DFT results

When FrNb(PO<sub>4</sub>)<sub>2</sub> (C2/m) is calculated with r2SCAN shifted to the HSE06 gap, the direct absorption onset at α = 1 μm⁻¹ is 4.42 eV, the calculated absorption onset relative to the band gap is 0.20 eV, the direct absorption onset at α = 10 μm⁻¹ is 4.59 eV, the absorption coefficient at 589 nm from direct transitions is 0.00 per μm and the theoretical maximum power conversion efficiency of a 0.5 μm thick solar cell from direct absorption is 0.0 %.
We ran r2SCAN+rVV10 on Cs<sub>2</sub>KPaS<sub>4</sub> (P2/m) and found that its avg. Bader charge (Cs) is 0.79 e, its avg. Bader charge (K) is 0.80 e, its avg. Bader charge (Pa) is 2.35 e and its avg. Bader charge (S) is -1.18 e.
We ran r2SCAN+rVV10 on CsRb2BiI6 (R3) and found that its Cs 5p orbital occupancy per atom is 6.0, its band center ε_5p − E<sub>VBM</sub> of occupied Cs states is -7.12 eV, its Rb 4p orbital occupancy per atom is 6.0, its band center ε_4p − E<sub>VBM</sub> of occupied Rb states is -9.67 eV, its Bi 6s orbital occupancy per atom is 2.0 and its band center ε_6s − E<sub>VBM</sub> of occupied Bi states is -9.75 eV.
When Bi4InS7 (Cm) is calculated with r2SCAN+rVV10, the stiffness coefficient c<sub>44</sub> is 7.6 GPa, the stiffness coefficient c<sub>55</sub> is 12.9 GPa, the stiffness coefficient c<sub>66</sub> is 21.7 GPa, the stiffness coefficient c<sub>15</sub> is 5.8 GPa, the stiffness coefficient c<sub>25</sub> is 10.7 GPa and the stiffness coefficient c<sub>35</sub> is 3.7 GPa.